Task: estimate the GGA-PBEsol result for a (010) slab of In5PAsSb3 [Imm2] (4.5 Å film).
Answer: conduction band minimum below the vacuum level 4.03 eV

Q: What does GGA-PBEsol give for a (010) slab of double perovskite La2NiTiO6 (8.3 Å film)?
A: The conduction band minimum below the vacuum level is 4.35 eV.

Q: What does HSE06 hybrid DFT give for Sn substituting for Zr in a sheet of Hf3Zr2Se10 (1 in 4)?
A: The conduction band minimum below the vacuum level is 5.41 eV.

Task: estimate the GGA-PBEsol result for a (010) slab of TlCNS [Pbcm] (6.7 Å film).
Answer: conduction band minimum below the vacuum level 3.73 eV

Q: What does GGA-PBEsol give for the (11-20) surface of SrCu2Se2 [P-3m1] (8.2 Å film)?
A: The conduction band minimum below the vacuum level is 2.82 eV.

Q: What does HSEsol+SOC give for a (100) slab of BaZnTiSe4 [P4/nbm] (12.2 Å film)?
A: The conduction band minimum below the vacuum level is 3.80 eV.

Q: What does optB88-vdW give for a sheet of PtSSe [R-3m] (1 layer) (remark: doubtful)?
A: The conduction band minimum below the vacuum level is 4.15 eV.

Task: estimate the HSEsol result for a sheet of Mn2GeI6.
Answer: conduction band minimum below the vacuum level 2.89 eV

Q: What does r2SCAN+rVV10 give for the (110) surface of La2Ni2O5 [P42/m] (9.3 Å film)?
A: The conduction band minimum below the vacuum level is 1.73 eV.

Task: estimate the vdW-DF2 result for a (100) slab of Rb5Cl4I [C2/m] (13.6 Å film).
Answer: conduction band minimum below the vacuum level 1.99 eV

Task: estimate the r2SCAN+D3(BJ)-ATM result for a neutral missing I atom in a sheet of copper monoiodide (CuI) (36-atom cell).
Answer: conduction band minimum below the vacuum level 5.00 eV

Task: estimate the r2SCAN+SOC result for the (101) surface of GdNbO4 [I41/a] (4.7 Å film).
Answer: conduction band minimum below the vacuum level 1.70 eV

Task: estimate the rMGGAC result for S substituting for Se (3-fold site) in a sheet of Bi2Se2Te (25% S) (remark: doubtful).
Answer: conduction band minimum below the vacuum level 4.18 eV

Q: What does r2SCAN+SOC give for a (100) slab of GaAl2P2Sb [I-4m2] (10.0 Å film)?
A: The conduction band minimum below the vacuum level is 4.38 eV.

Q: What does GGA-PBEsol give for a (110) slab of Cd3HgSe4 [Pmn21] (11.3 Å film)?
A: The conduction band minimum below the vacuum level is 4.56 eV.

Task: estimate the DFT-LDA result for a sheet of Na2PtI6 [R-3] (2 layers).
Answer: conduction band minimum below the vacuum level 5.28 eV

Task: estimate the GGA-PBEsol result for the (010) surface of In5P2As2Sb [Cm] (6.5 Å film).
Answer: conduction band minimum below the vacuum level 4.58 eV

Q: What does GGA-PBEsol give for the (10-10) surface of Cs3ClBr2 [P-3m1] (8.7 Å film)?
A: The conduction band minimum below the vacuum level is 1.71 eV.

Task: estimate the r2SCAN+D3(BJ) result for a sheet of TiSnS3Se [Cm] (2 layers) (remark: doubtful).
Answer: conduction band minimum below the vacuum level 6.40 eV

Task: estimate the r2SCAN+D3(BJ)-ATM result for the (010) surface of K2AuAgO4 [Amm2] (8.6 Å film).
Answer: conduction band minimum below the vacuum level 3.34 eV

Q: What does HSE12s give for a (11-20) film of HgAsP (about 9 Å thick (on the ordered crystal's own axes), with N for the outermost P)?
A: The conduction band minimum below the vacuum level is 4.42 eV.

Q: What does revTPSS give for a (11-20) slab of Ge2STe [R3m] (4.0 Å film)?
A: The conduction band minimum below the vacuum level is 3.93 eV.

Task: estimate the HSE06 hybrid DFT result for a (010) slab of CaHOAt [C2/m] (8.3 Å film).
Answer: conduction band minimum below the vacuum level 1.96 eV

Q: What does revTPSS give for a (100) slab of Pb4SnSSe4 [I4/m] (19.1 Å film)?
A: The conduction band minimum below the vacuum level is 3.73 eV.

Task: estimate the HSE06 hybrid DFT result for a (010) slab of Ga3AlAs2Sb2 [Cm] (6.3 Å film).
Answer: conduction band minimum below the vacuum level 4.59 eV

Task: estimate the HISS result for a (100) slab of KNaGdTaO5 [P4/nmm] (8.5 Å film).
Answer: conduction band minimum below the vacuum level 0.87 eV

Q: What does GGA-PBEsol give for the (010) surface of MgZn4Se4Te [Cm] (4.1 Å film)?
A: The conduction band minimum below the vacuum level is 3.26 eV.

Task: estimate the GGA-PBEsol result for Te substituting for P in a sheet of RhPCl2 (1 in 9) (remark: doubtful: the cell isn't fully relaxed).
Answer: conduction band minimum below the vacuum level 5.47 eV

Q: What does mBEEF give for the (100) surface of InAlS2 [C2] (20.0 Å film)?
A: The conduction band minimum below the vacuum level is 3.54 eV.

Q: What does PBEsol+D3(BJ) give for a (10-10) slab of epsilon-diindium trisulfide (7.6 Å film)?
A: The conduction band minimum below the vacuum level is 4.71 eV.

Task: estimate the HSE06 hybrid DFT result for a (010) slab of K2Li2ThS4 [C2/m] (8.2 Å film).
Answer: conduction band minimum below the vacuum level 2.52 eV

Q: What does HSE06 hybrid DFT give for a (100) slab of CaBiS2Cl [C2/m] (19.7 Å film)?
A: The conduction band minimum below the vacuum level is 3.86 eV.